{"compound": "Ta2WCN2", "space_group": "Pm, monoclinic", "system": "+1.2% uniaxial strain parallel to [001]", "method": "optB88-vdW", "mean density of states in a window of roughly ±0.2 eV centred on EF [states/eV per atom]": 0.147}
{"compound": "Hf2ZrN2", "space_group": "R-3m", "system": "+1.2% biaxial strain in the (10-10) plane", "method": "GGA-PBEsol", "mean density of states in a window of roughly ±0.2 eV centred on EF [states/eV per atom]": 0.391}
{"compound": "Au5Sb", "space_group": "R32, rhombohedral", "method": "GGA-PBE", "mean density of states in a window of roughly ±0.2 eV centred on EF [states/eV per atom]": 0.289}
{"compound": "CrGaF5", "space_group": "Immm, orthorhombic", "method": "GGA-PBEsol", "mean density of states in a window of roughly ±0.2 eV centred on EF [states/eV per atom]": 0.174, "spin polarization near EF [%]": 100, "highest spin moment of any atom [Bohr magnetons]": 3.475}
{"compound": "YGa3", "space_group": "Pm-3m, cubic", "method": "DFT-LDA", "mean density of states in a window of roughly ±0.2 eV centred on EF [states/eV per atom]": 0.428, "arithmetic mean of the Voigt and Reuss shear moduli [GPa]": 45.53, "Hill Young's modulus EH [GPa]": 115.0, "elastic constant C11 [GPa]": 142.3, "elastic constant C12 [GPa]": 50.26, "elastic constant C44 [GPa]": 45.21}
{"compound": "WGeSi", "space_group": "I4mm, tetragonal", "system": "+2% (001) biaxial strain", "method": "DFT-LDA", "mean density of states in a window of roughly ±0.2 eV centred on EF [states/eV per atom]": 0.170, "average Fermi velocity [10⁵ m/s]": 4.525}
{"compound": "Lu2CuS4", "space_group": "I4/mmm", "method": "GGA-PBEsol", "remark": "doubtful", "mean density of states in a window of roughly ±0.2 eV centred on EF [states/eV per atom]": 0.177}
{"compound": "CdRuAs2", "space_group": "R3m, rhombohedral", "method": "GGA-PBE", "mean density of states in a window of roughly ±0.2 eV centred on EF [states/eV per atom]": 0.834, "average Fermi velocity [10⁵ m/s]": 3.548}
{"compound": "SnSTe", "space_group": "P21/m", "method": "DFT-LDA", "mean density of states in a window of roughly ±0.2 eV centred on EF [states/eV per atom]": 0.243}
{"compound": "HfWN2", "space_group": "P-3m1", "method": "GGA-PBEsol", "mean density of states in a window of roughly ±0.2 eV centred on EF [states/eV per atom]": 0.217, "average Fermi velocity [10⁵ m/s]": 4.246}
{"compound": "ZrMo2 Laves phase", "method": "r²SCAN", "mean density of states in a window of roughly ±0.2 eV centred on EF [states/eV per atom]": 0.518}
{"compound": "Co2RuSi6", "space_group": "Immm, orthorhombic", "method": "RPBE", "mean density of states in a window of roughly ±0.2 eV centred on EF [states/eV per atom]": 0.459}
{"compound": "Ga2PBi", "space_group": "R3m", "system": "-3% uniaxial strain along [0001], other dimensions held", "method": "DFT-LDA", "mean density of states in a window of roughly ±0.2 eV centred on EF [states/eV per atom]": 0.104, "ΔE vs. the undeformed cell [meV per atom]": 8.515, "uniaxial stress (+ tensile, − compressive) [GPa]": -3.856}
{"compound": "MgCuBi", "space_group": "F-43m", "system": "on the lattice of MgCuSn", "method": "r²SCAN", "mean density of states in a window of roughly ±0.2 eV centred on EF [states/eV per atom]": 0.132}
{"compound": "PtRhAl4", "space_group": "P4/mmm, tetragonal", "method": "GGA-PBEsol", "mean density of states in a window of roughly ±0.2 eV centred on EF [states/eV per atom]": 0.425}
{"compound": "NiZnN2Cl2", "space_group": "Amm2", "method": "DFT-LDA", "mean density of states in a window of roughly ±0.2 eV centred on EF [states/eV per atom]": 0.420}